DFT results

Crystal; Symmetry; System; Functional; Remark; Result
orthorhombic TiSn2O4; Pbam; -; r2SCAN+rVV10; -; "density 5.47 g/cm3; crystal binding energy relative to isolated atoms 5.55 eV per atom"
CdMnTeO6; P312; (0001) surface; the study of adsorption in HSE06 (starting from r2SCAN's structures); -; "HSE06 adsorption energy of H2O -0.98 eV; HSE06 adsorption energy of NH3 -1.19 eV; adsorption energy of H2O relative to that of NH3 at the HSE06 level 0.20 eV"
triclinic Cs2As6Te; P-1; -; r2SCAN+rVV10; -; "average surface energy of the equilibrium crystal shape 0.20 J/m²; dominant facet family's share of the equilibrium crystal shape (ECS) area 15 %; flatness of the Wulff construction 1.08; particle elongation (Gibbs–Wulff construction) 1.12; sphericity (Wulff construction) 0.94; E_f of a 5 nm nanoparticle -0.316 eV per atom"
β-Mn-type Mo3Al2C; -; -; r²SCAN; -; formation energy per atom -0.20 eV per atom
cubic PtTlPb(211); F-43m; -; r2SCAN+rVV10; -; E_surf 0.84 J/m²
rhombohedral Sc3Hf4N8(0001); R-3m; -; r²SCAN; on (0001), O next to Hf, H to N; energy of dissociatively adsorbed H2O with adjacent fragments, using the r²SCAN functional -1.37 eV
monoclinic KTeO3F; P2_1/c; -; r2SCAN+rVV10; -; "G-modulus 9 GPa; Young's modulus 26 GPa"
monoclinic arsenic tritelluride; P2_1/c; -; DD-RSH-CAM with spin-orbit coupling; -; calculated Eg^dir − Eg (DD-RSH-CAM) 0.17 eV
cubic Co7IrPt24; Pm-3m; -; r²SCAN; -; net spin moment 0.68 Bohr magnetons per atom
hexagonal yttrium metaborate; P6_3/mmc; -; r²SCAN; -; net spin moment 0.00 Bohr magnetons per atom
monoclinic Ba2Sr3O(O2)4(103); C2; -; r²SCAN; -; E_surf 0.34 J/m²
LaNi2SbP; P4/nmm; (111) surface, no spin; r²SCAN; -; E_vac − EF 4.09 eV